LDA predicts that an atomically thin sheet of monoclinic PdPtS₄ [P2/m] (thickness 1 layer) (remark: doubtful: it includes the strain energy of another functional's geometry) has a formation energy of -0.37 eV per atom.
LAK predicts that the (010) monoclinic PdSeS surface [P2₁/c] (5.8 Å thick) (remark: doubtful: it includes the strain energy of another functional's geometry) has a surface energy of 0.41 J/m².
r2SCAN gives Y_Sr in tetragonal Pd₂SrGe₂ [I4/mmm] (1 out of 5) a lattice constant a of 4.380 Å, a lattice constant c of 10.18 Å, a mean distance from the doped site to its 18 nearest neighbours of 3.379 Å and a change in volume per atom of -2.019 %.
MACE-MPA-0 (machine-learned potential) gives tetragonal Hf₃Ge₂ [P4/mbm] a formation energy of -0.71 eV per atom.
r2SCAN predicts that monoclinic CrMoSi₂ [P2₁] has a lattice constant a of 4.721 Å, a lattice constant b of 4.733 Å, a lattice constant c of 4.722 Å, a density of 6.426 g/cm³, a mean distance to the nearest neighbour of 2.363 Å and a β of the conventional cell of 90.71 °.
HSE06 predicts that SrCa [P4/mmm] has a calculated band gap of 0.00 eV.
SevenNet-0 (machine-learned potential) predicts that the (100) orthorhombic cobalt monoboride surface [Pnma] (10.3 Å thick) has a surface energy of 2.48 J/m².
PBEsol gives NbVO4 [F222] a net magnetic moment of 0.30 μB per atom.
LDA+U predicts that orthorhombic iron oxychloride [Pmmn] (remark: not the ground state) has a net magnetic moment of 1.67 μB per atom.
PBE gives the (110) cubic gallium nitride surface (8.0 Å thick) an electron affinity of 4.32 eV. Experimentally, GaN (P63mc) has an electron affinity of 4.1 eV.
HSE06@PBE predicts that an atomically thin sheet of monoclinic MoWSe₂Te₂ [Cm] (layer count 2) has a calculated smallest direct gap of 1.544 eV.
PET-MAD-S 1.6 (machine-learned potential) gives In3AsSb2 [I-4m2] a formation energy of -0.27 eV per atom.